{"formula": "SiHSiH* on Rh(100)", "xc": "rev-vdW-DF2", "remark": "an adsorbate has partly split", "minimum adsorbate–surface Si–Rh distance [angstrom]": 2.37, "Si–H bond length in the adsorbate [angstrom]": 1.50, "r(Si–Si) within the adsorbate [angstrom]": 2.88}
{"formula": "SiH3SiH2SiH2 adsorbed on Si-terminated MnP-type RhSi(011) (axes b < a < c) precovered with 4.4 CH2CHCH2 per nm²", "case": "slab area 1.58 × 10⁻¹⁴ cm² per cell", "xc": "rev-vdW-DF2", "remark": "a bond is so stretched that an adsorbate may be little more than its pieces; the layer rearranges into a higher form than its reference, and a lower one may exist", "minimum adsorbate–surface Si–Rh distance [angstrom]": 2.34, "d_min(Si_ads-Si_surf) [angstrom]": 2.71, "minimum adsorbate–surface H–Rh distance [angstrom]": 1.66, "max. Si-H bond length (adsorbate) [angstrom]": 1.74, "longest intra-adsorbate Si-Si bond length [angstrom]": 2.38}